First-principles data

When a neutral O interstitial (O_i) in rock-salt SeSn (32-atom host supercell, chemical potentials taken from the elemental phases) is calculated with MACE-MPA-0 (machine-learned potential), the formation energy is -1.2 eV.
We ran DFT-PBEsol on a neutral vacant Ba site (Va_Ba) (site 3 of 3) in Ba4O9Ta2 in P63/m (30-atom host supercell, chemical potentials taken from the elemental phases) and found that its formation energy is 8.5 eV.
When a neutral Li interstitial (Li_i) in epsilon-GaSe ((0001) biaxial strain ε = -0.75%, 32-atom cell, Se-rich limit) is calculated with PET-OMat-S+D3(BJ) (machine-learned potential), the formation energy is -1.1 eV.
When a neutral Cu interstitial (Cu_i) in C3GeSi4 in Pmm2 (32-atom host supercell, chemical potentials taken from the elemental phases) is calculated with PET-OMAD-S (machine-learned potential), the formation energy is 3.4 eV.
When a neutral vacant Mn site (Va_Mn) (11-fold site) in Mn3P2 in C2/m (supercell of 30 atoms, under phosphorus-rich conditions) is calculated with PET-OMat-S (machine-learned potential), the formation energy is 0.3 eV.
When a neutral Ga interstitial (Ga_i) in Al4GaInN6 in Cm (24-atom host supercell, chemical potentials taken from the elemental phases) is calculated with r²SCAN+D3(BJ) (remark: doubtful: it includes the strain energy of another functional's geometry), the formation energy is 8.3 eV.
We ran DFT-PBE on a neutral vacant N site (Va_N) (next to 3 Cr and 3 Mo) in CrMo2N4W in P-3m1 (32-atom host supercell, chemical potentials taken from the elemental phases) and found that its formation energy is 1.1 eV.
We ran DFT-PBE on a neutral H interstitial (H_i) in CHfN3Zr3 in R3m (32-atom host supercell, chemical potentials taken from the elemental phases) and found that its formation energy is 1.3 eV.